Task: estimate the DFT (PBEsol) result for RbAgPbF6 [P312] (remark: doubtful).
Answer: one-third of the trace of the high-frequency dielectric tensor 2.377 and direction-averaged n(0) 1.542

Task: estimate the DFT-LDA result for Mg3HgS2Se2 [R3m] (remark: doubtful).
Answer: one-third of the trace of the high-frequency dielectric tensor 5.785 and direction-averaged n(0) 2.405

Task: estimate the DFT (PBEsol) result for Ca3Zn5O8 [P3m1] (remark: doubtful).
Answer: one-third of the trace of the high-frequency dielectric tensor 4.395, average κ_L at 300 K 7.439 W/m-K, lattice thermal conductivity perpendicular to the c axis at 300 K 9.417 W/m-K, c-axis lattice thermal conductivity at 300 K 3.484 W/m-K, κ_l,avg (300 K, no isotope scattering) 7.601 W/m-K and direction-averaged n(0) 2.096

Task: estimate the DFT (PBEsol) result for Cs2Rb3AgO2Te [Pmm2] (remark: doubtful).
Answer: one-third of the trace of the high-frequency dielectric tensor 3.663 and direction-averaged n(0) 1.914

Task: estimate the DFT (PBEsol) result for Li6AsP [P-3m1] (2 + 2 superlattice).
Answer: one-third of the trace of the high-frequency dielectric tensor 7.283 and direction-averaged n(0) 2.699

Task: estimate the r2SCAN+D4 result for Ba5AsP7 [Cm] (remark: doubtful).
Answer: one-third of the trace of the high-frequency dielectric tensor 8.564 and direction-averaged n(0) 2.926

Q: What does DFT (PBEsol) give for Sr6GeO8 [Fm-3m]?
A: The one-third of the trace of the high-frequency dielectric tensor is 3.734, the direction-averaged n(0) is 1.932 and the n_e − n_o is 0.000.

Task: estimate the r2SCAN+D3(BJ) result for α-BaHfP2O8.
Answer: one-third of the trace of the high-frequency dielectric tensor 2.829 and direction-averaged n(0) 1.682

Task: estimate the DFT (PBEsol) result for ZnCdSSe [Pmc21] (remark: doubtful).
Answer: one-third of the trace of the high-frequency dielectric tensor 6.796 and direction-averaged n(0) 2.607

Task: estimate the DFT (PBEsol) result for Al4InP3Se3 [Pmm2] (with the lattice vectors of Al4GaP3Se3) (remark: doubtful).
Answer: one-third of the trace of the high-frequency dielectric tensor 7.756 and direction-averaged n(0) 2.785

Q: What does r2SCAN+D4 give for SrB2SiS6 [P1]?
A: The one-third of the trace of the high-frequency dielectric tensor is 5.444 and the direction-averaged n(0) is 2.333.

Q: What does DFT (r2SCAN) give for BaHfAs2O8 [C2/m] (at 16 GPa)?
A: The one-third of the trace of the high-frequency dielectric tensor is 3.480 and the direction-averaged n(0) is 1.865.

Q: What does r2SCAN+D3(BJ) give for Al3GaP4 [Amm2]?
A: The one-third of the trace of the high-frequency dielectric tensor is 7.545 and the direction-averaged n(0) is 2.747.

Q: What does DFT (PBEsol) give for AgZn3InS5 [P1] (at 2 GPa) (remark: doubtful)?
A: The one-third of the trace of the high-frequency dielectric tensor is 6.716 and the direction-averaged n(0) is 2.591.
Experimentally, AgZn3InS5 (phase not stated) at ambient pressure has a refractive index of 2.4 (at 639 nm, in the basal plane, 298 K).

Q: What does DFT (r2SCAN) give for CaHfN2 [P4/nmm]?
A: The one-third of the trace of the high-frequency dielectric tensor is 5.997, the direction-averaged n(0) is 2.449, the n_e − n_o is 0.022 and the lowest q = 0 optical phonon frequency ν_opt (minus sign if imaginary) is 10.45 1/cm.

Task: estimate the DFT (PBEsol) result for Ba2Bi2O5 [P21/c].
Answer: one-third of the trace of the high-frequency dielectric tensor 5.352 and direction-averaged n(0) 2.313

Task: estimate the DFT (r2SCAN) result for AgGaBr4 [C2].
Answer: one-third of the trace of the high-frequency dielectric tensor 3.247 and direction-averaged n(0) 1.802

Q: What does DFT (r2SCAN) give for InGa2Al3As6 [P3m1] (with the lattice vectors of InGa2Al3P6) (remark: doubtful)?
A: The one-third of the trace of the high-frequency dielectric tensor is 9.052 and the direction-averaged n(0) is 3.009.

Task: estimate the HLE16 result for Rb2PdF2IBr [Pm] (remark: doubtful).
Answer: one-third of the trace of the high-frequency dielectric tensor 2.890 and direction-averaged n(0) 1.700

Task: estimate the r2SCAN+D3(BJ) result for wurtzite-derived Mg2PN3.
Answer: one-third of the trace of the high-frequency dielectric tensor 3.954 and direction-averaged n(0) 1.988

Task: estimate the DFT (PBEsol) result for Zr2Pt2PbSi [R3m] (remark: doubtful).
Answer: one-third of the trace of the high-frequency dielectric tensor 18.19 and direction-averaged n(0) 4.265

Q: What does DFT-LDA give for CaZnMo2O8 [I-4]?
A: The one-third of the trace of the high-frequency dielectric tensor is 4.826, the direction-averaged n(0) is 2.197 and the n_e − n_o is -0.023.

Task: estimate the DFT (PBEsol) result for AcAgOSe [P4/nmm] (+0.5% (110) biaxial strain) (remark: doubtful).
Answer: one-third of the trace of the high-frequency dielectric tensor 7.524 and direction-averaged n(0) 2.743

Task: estimate the DFT-LDA result for CsKOsO4 [I-4].
Answer: one-third of the trace of the high-frequency dielectric tensor 2.529 and direction-averaged n(0) 1.590